{"compound": "Na5US5", "space_group": "C2/m", "method": "r²SCAN shifted to the HSE06 gap", "refractive index at 589 nm (at 6° from a)": 2.17, "refractive index at 589 nm (nearly perpendicular to the ab plane)": 2.20, "refractive index at 589 nm (at 3° from b)": 2.21}
{"compound": "InAm2SbO7", "space_group": "Imma", "method": "r²SCAN shifted to the HSE06 gap", "refractive index at 589 nm (along a)": 2.32, "refractive index at 589 nm (along b)": 2.25, "refractive index at 589 nm (along c)": 2.27}
{"compound": "K2BaGeSe4", "space_group": "I-42m", "method": "r²SCAN+rVV10 shifted to the HSE06 gap", "refractive index at 589 nm (across c)": 2.36, "refractive index at 589 nm (along c)": 2.42}
{"compound": "NiH2I2", "space_group": "C2/m", "method": "r²SCAN+U+rVV10 shifted to the HSE06 gap", "refractive index at 589 nm (at 3° from c)": 2.10, "refractive index at 589 nm (at 39° from a)": 2.34, "refractive index at 589 nm (at 39° from b)": 2.38}
{"compound": "Mg₂NaO₁₀V₃", "space_group": "P1̄", "method": "r²SCAN shifted to the HSE06 gap", "refractive index at 589 nm (at 35° from c)": 1.94, "refractive index at 589 nm (at 25° from a)": 2.03, "refractive index at 589 nm (at 23° from b)": 2.07}
{"compound": "CeAgF5", "space_group": "C2/c", "method": "r²SCAN shifted to the HSE06 gap", "refractive index at 589 nm (along c)": 1.59, "refractive index at 589 nm (along b)": 1.81, "refractive index at 589 nm (perpendicular to the bc plane)": 2.12}
{"compound": "Cu₃S₂TaTe₂", "space_group": "Cmm2", "method": "r²SCAN shifted to the HSE06 gap", "refractive index at 589 nm (along a)": 3.27, "refractive index at 589 nm (along b)": 2.97, "refractive index at 589 nm (along c)": 3.02}
{"compound": "La₄N₂Se₃", "space_group": "Pnma", "method": "r²SCAN+rVV10 shifted to the HSE06 gap", "refractive index at 589 nm (along a)": 2.76, "refractive index at 589 nm (along b)": 2.86, "refractive index at 589 nm (along c)": 2.78}
{"compound": "Cl₈Ga₂Sn", "space_group": "C2/m", "method": "r²SCAN+rVV10 shifted to the HSE06 gap", "refractive index at 589 nm (along b)": 1.84, "refractive index at 589 nm (at 35° from c)": 1.94, "refractive index at 589 nm (at 21° from a)": 1.95}
{"compound": "C₁₂H₁₂O₂S", "space_group": "P1", "method": "r²SCAN+rVV10 shifted to the HSE06 gap", "refractive index at 589 nm (nearly perpendicular to the ab plane)": 1.75, "refractive index at 589 nm (at 9° from b)": 1.82, "refractive index at 589 nm (nearly perpendicular to the bc plane)": 1.92}
{"compound": "Ca2YbAsCl3", "space_group": "P4/mmm", "method": "r²SCAN+rVV10 shifted to the HSE06 gap", "refractive index at 589 nm (across c)": 2.32, "refractive index at 589 nm (along c)": 2.66}
{"compound": "Cl₇NPTa", "space_group": "P2₁/c", "method": "r²SCAN+rVV10 shifted to the HSE06 gap", "refractive index at 589 nm (at 38° from c)": 1.93, "refractive index at 589 nm (at 52° from a)": 1.96, "refractive index at 589 nm (along b)": 1.96}